We ran r2SCAN on SmFe2SiC (Cmcm) and found that its crystal density is 7.13 g/cm3, its formation energy with respect to competing phases is 7 meV atom⁻¹ and its density of states at the Fermi energy is 0.38 per eV per atom.
We ran r2SCAN on Hf3Tc2Au (P4/mmm) and found that its crystal density is 14.31 g/cm3, its formation energy with respect to competing phases is -15 meV atom⁻¹, its cohesion energy is 6.43 eV atom⁻¹ and its density of states at the Fermi energy is 0.53 per eV per atom.